Simulation summary

Crystal	System	Theory	Remark	Decadic logarithm of the Eyring–Polanyi rate per bond in s⁻¹ at 80 °C with the pre-formed etchant complex at 1 mol dm⁻³
aqueous cleavage of the Sn-O bond of Sn(CH3)(OH)2-OSn(OH)2CH3 (a cluster model of a tin-oxo resist) by HF with H3O⁺	with 3 extra waters treated explicitly, 1 mol L⁻¹ preassembled etchant, metal first coordinates the incoming group	LC-ωPBE-D3(BJ)/SMD//B3LYP-D4	this method missed its lab check; the change with temperature is unreliable; the metal has fewer neighbors than in many solids, so may react far more easily than its film; the metal may hold too few waters; ωB97M-V's barriers on metals are below measured ones; forms with a further bridge, which can be much lower, were left out	7.5